According to HSE06 hybrid DFT, the Sn_{In}-Sn_{In} complex in CuAu-I ordered InGaAs₂ (modeled as an ordered alloy) (remark: Sn_In–Sn_In(+2) can rearrange into a lower defect) has a binding energy (positive if they attract) (Fermi level at the valence band's top) of -0.26 eV, a binding energy (positive if they attract) (Fermi level at mid-gap) of -0.26 eV, a binding energy (positive if they attract) (Fermi level at the conduction band's bottom) of -0.26 eV and a binding energy (positive if they attract) (between neutral defects) of -0.26 eV.
At the r2SCAN+U level, the (001) surface plane of Sr₃CoRuO₆ (C2/c) (O termination above SrCo, from the bulk band edges) shows an electron affinity of 2.56 eV.
At the r2SCAN meta-GGA level, the (101) surface plane of CuAlTeSe (I2₁2₁2₁) (Se termination above Al, from the bulk band edges) shows an ionization energy of 5.38 eV.
According to r2SCAN with HSE06 band edges, a Zn_{S} center in 15R-ZnS (R3m) (3a site (0, 0, 0.32), most favorable growth conditions for the defect) (remark: further charges may be stable) has a formation energy with Fermi level in mid gap of 2.93 eV.
According to r2SCAN+rVV10, the (011) surface plane of GeBr₂F₁₀ (P2₁/c) (F (out of 3 F) termination above F, Br, F, F, 2 F (out of 3 F) and BrF) has a surface energy of 0.15 J/m2.
According to HSE06 hybrid DFT, the (010) surface plane of MgCdTe₂ (Pmc2₁) (MgTe termination above CdTe, from the bulk band edges) has an ionization energy of 6.06 eV.
At the r2SCAN+rVV10 with HSE06 band edges level, a V_{Cu} center in chalcopyrite CuInTe₂ (growth conditions giving the lowest defect formation energy) shows a formation energy with Fermi level at valence band top (charge 0) of 0.35 eV and a formation energy with Fermi level at valence band top (charge -1) of 0.39 eV.
At the r2SCAN with HSE06 band edges level, In on Ge's site in In2Ge2O7 (Fd-3m) (in the growth that favours it most) (remark: further charges may be stable) shows a formation energy with Fermi level at valence band top (charge +1) of 2.11 eV, a formation energy with Fermi level at valence band top (charge 0) of 3.20 eV and a formation energy with Fermi level at valence band top (charge -1) of 4.36 eV.
According to r2SCAN with HSE06 band edges, Cl on S's site in Bi4Cu4S9 (Pnma) (site 4c at 0.03 0.25 0.88, in the growth that favours it most) has a formation energy with Fermi level in mid gap of 0.39 eV.
At the r2SCAN meta-GGA level, the (001) surface of YTaO4 (P21/c) (ending in O over O and YTa) shows a surface energy of 1.27 J/m2.
At the PBE0 level, the Ge_{Ga}-Fe_{Ga} complex in β-Ga₂O₃ (C2/m) shows a binding energy (positive if they attract) (Fe_Ga(+1) + Ge_Ga(+1) → Fe_Ga–Ge_Ga(+2)) of -0.26 eV, a binding energy (positive if they attract) (Fe_Ga(0) + Ge_Ga(+1) → Fe_Ga–Ge_Ga(+1)) of 0.02 eV and a binding energy (positive if they attract) (Fe_Ga(-1) + Ge_Ga(+1) → Fe_Ga–Ge_Ga(0)) of 0.48 eV.
At the r2SCAN+rVV10 level, the (210) surface of Cd4TeSe3 (P-43m) (ending in half a plane of Se over Cd, from the bulk band edges) shows an electron affinity of 5.30 eV.
At the r2SCAN meta-GGA level, the (001) surface plane of GdAg₂Si₂ (I4/mmm) (2 Ag termination above Si) shows a work function of 4.25 eV.
According to r2SCAN with HSE06 band edges, an Ag_{Bi} center in AgBiF₄ (P4/mmm) (remark: further charges may be stable) has a zero phonon line (electron capture at charge -1) of 1.84 eV, a relaxation energy (electron capture at charge -1) of 1.34 eV, a mean phonon energy (electron capture at charge -1) of 42 meV, a lower bound on the Huang Rhys factor (electron capture at charge -1) of 32.2 and a classical barrier to nonradiative capture (electron capture at charge -1) of 0.05 eV.
According to HSE06 hybrid DFT, a random substitutional alloy of Sn₀.₁₃₃Zn₀.₈₆₇O (P6₃mc) (remark: The cell didn't keep the structure that is given, since its atoms moved up to 1.2 Å from their sites, so its values are those of a distorted form) has a calculated band gap of 1.57 eV.
At the r2SCAN meta-GGA level, the (011̄8) surface plane of Ti₄C₃O (R3̄m) (Ti₄C₃O termination above Ti₄C₃O) shows an outer atoms move out from slab middle (C) of 0.06 Å and an outer atoms move out from slab middle (O) of -0.07 Å.
According to r2SCAN+rVV10 with HSE06 band edges, a F_{Se} center in CdIn₄P₄Se (R3m) (remark: further charges may be stable) has a transition level above valence band (+1/-1) of 1.03 eV and a transition level below conduction band (+1/-1) of 0.22 eV.
At the HSE06 hybrid DFT level, Sb diffusing interstitially in ZnTe (charge state +1) shows a migration barrier (in all three dimensions) of 0.70 eV.
At the r2SCAN+rVV10 level, the (131) surface plane of β-SnS (Sn termination above S) shows a tensile surface stress averaged over directions of -0.6 N/m.
At the r2SCAN with HSE06 band edges level, a Nb_{Hf} center in Hf₃TiO₈ (I4̄2m) (Wyck. 4d, x/a = 0, y/b = 0.5, z/c = 0.25) (remark: further charges may be stable) shows a unpaired electrons (charge +1) of 0.00, a unpaired electrons (charge 0) of 1 and a unpaired electrons (charge -1) of 2.
According to r2SCAN+rVV10 with HSE06 band edges, a Ti_{Al} center in CuAlBr₄ (P4̄2c) (in equilibrium with the competing phases the host would decompose into) has a formation energy with Fermi level in mid gap of 0.91 eV.
According to r2SCAN+rVV10 with HSE06 band edges, an O_{As} center in Ge₂SiAs₃ (C2/m) (4i site at (0.34, 0, 0.33), under the growth conditions most favorable for the defect) has a formation energy with Fermi level at valence band top (charge +1) of 2.77 eV, a formation energy with Fermi level at valence band top (charge 0) of 2.94 eV and a formation energy with Fermi level at valence band top (charge -1) of 3.39 eV.
According to r2SCAN meta-GGA, Y on La's site next to interstitial H in hexagonal La2O3 (P-3m1) has a transition level above valence band (+1/-1) of 2.62 eV.
According to r2SCAN with HSE06 band edges, a Cd_{Li} center in wurtz-stannite Li₂CdSiS₄ (growth conditions giving the lowest defect formation energy) has a formation energy with Fermi level at valence band top (charge +1) of -1.94 eV and a formation energy with Fermi level at valence band top (charge -1) of 5.37 eV.
At the r2SCAN meta-GGA level, Ca2CrN3 (P-1) shows an energy above hull of 0.0 meV/atom, a cohesive energy of 4.82 eV/atom and a density of 3.55 g/cm³.
At the r2SCAN+rVV10 level, the (331) surface of vacancy-ordered double perovskite Cs2TeBr6 (Fm-3m) (ending in 2 Br (out of CsBr3) over CsBr (out of CsBr3) and Te) shows a surface energy of 0.19 J/m2.
According to r2SCAN with HSE06 band edges, an Oᵢ center in tetragonal ZrO₂ (growth conditions giving the lowest defect formation energy) has a formation energy with Fermi level at valence band top (charge -2) of 7.90 eV.
At the r2SCAN meta-GGA level, the (100) surface plane of YGaO₃ (C2/c) (Ga termination above O and 2 O, from the bulk band edges) shows an electron affinity of 3.79 eV.
According to HSE06 hybrid DFT, the (100) surface plane of Ruddlesden-Popper Ba₃Zr₂S₇ (I4/mmm) (Ba₃Zr₂S₇ termination above Ba₃Zr₂S₇, from the bulk band edges) has an electron affinity of 4.03 eV.
According to HSE06 hybrid DFT, the (112̄0) surface plane of CaP (P6̄2m) (2 Ca termination above Ca and 6 P, from the bulk band edges) (remark: The ionisation energy lies outside the usual range, so it may be wrong) has an ionization energy of 2.26 eV.
According to r2SCAN with HSE06 band edges, a Fe_{Zr} center in Zr₂N₂Se (P6₃/mmc) (remark: further charges may be stable) has a zero phonon line (electron capture at charge 0) of 0.94 eV, a relaxation energy (electron capture at charge 0) of 0.43 eV, a mean phonon energy (electron capture at charge 0) of 66 meV, a lower bound on the Huang Rhys factor (electron capture at charge 0) of 6.5, a classical barrier to nonradiative capture (electron capture at charge 0) of 0.15 eV and an emission peak if radiative (electron capture at charge 0) of 0.50 eV.
According to r2SCAN+rVV10, the (101̄0) surface plane of Mg₅Te₄Se (P3m1) (Mg₅Te₃Se₂ termination above Mg₅Te₅, from the bulk band edges) has an ionization energy of 5.90 eV.